N on O's site in amorphous InGaZnO4 (at an O site originally bonded to Ga at 1.89 Å, Zn at 2.02 Å, In at 2.18 Å) was studied in HISS (remark: a learned potential made the glass; not checked against measurements, and a related check on crystals missed; one site in one model), where its transition level ε(-1/+1) measured down from the CBM equals 1.52 eV and its transition level ε(-1/+1) measured from the VBM equals 1.87 eV.
Within rev-vdW-DF2, the surface reaction cyclo[C(CHCH3)CHCHCHCH](ads) → cyclo[C(CHCH2)CHCHCHCH](ads) + H(ads) on Ni(111) (remark: not checked against measurements) is found to have a reaction energy E_rxn, non-interacting separate adsorbates of -0.19 eV.